Simulation summary

formula  system  functional  result
Nb-doped Rh(111) (one substitutional dopant, site 4.3 Å below the surface)  -  rev-vdW-DF2  Δz of Nb from the topmost clean-surface atoms (positive outward) -4.32 angstrom; Nb offset from the lattice site 0.02 angstrom; distance between Nb and the closest Rh atom 2.67 angstrom; Bader charge on Nb 1.40 e; max. host atom displacement 0.07 angstrom
Nb replacing one Si atom at a depth of 3.1 Å in Ni-terminated δ-Ni2Si(100)  cell edges b₀ < a₀ < c₀  rev-vdW-DF2  Δz of Nb from the topmost clean-surface atoms (positive outward) -2.89 angstrom; Nb offset from the lattice site 0.18 angstrom; distance between Nb and the closest Ni atom 2.38 angstrom; Bader charge on Nb 1.12 e; max. host atom displacement 0.26 angstrom